Calculated properties

Formula, System, Method, Remark, A_iso(¹⁷⁷Hf) [MHz], ¹⁷⁷Hf anisotropic hyperfine parameter b (A∥ = a + 2b) [MHz]
monoclinic HfO2, "magnesium–tungsten defect pair (Mg(Hf)–W(Hf)), charge +1, spin 1/2, about C1 symmetry, nucleus: Hf with 7 O at 2.03 to 2.21 Å, 2.17 Å from the atom with the most spin", PBEsol on HSE06 geometries, this charge is never the stable one; the isotropic part lacks core polarization, -14.9, -0.54